First-principles data

Task: estimate the r2SCAN+rVV10 result for TaSF$_{3}$ in Immm.
Answer: computed electronic band gap 0.57 eV

Q: What does r2SCAN+rVV10 give for AlAgCl$_{4}$ in Pc?
A: The magnetic moment per atom is 0.00 μB per atom.

Q: What does r²SCAN give for PdTlTe in P2$_{1}$3?
A: The E$_{f}$ is -0.29 eV/atom.

Task: estimate the r2SCAN+U result for CoAgBaF$_{6}$ in I-4.
Answer: magnetic moment per atom 0.00 μB per atom